Compound; Space group; System; Functional; Remark; PL FWHM (0 K, hole capture, initial charge +1) [eV]
monoclinic HfO2; P21/c; Nb on Hf's site next to a vacancy of O, on the O site with 3 Hf neighbours at a mean 2.08 Å, net spin 1 μB at charge +2 and 0 μB at charge +1; DD-r2SCAN; "a lower electronic state was found; the host also self-traps holes; such values missed their lab check"; 0.48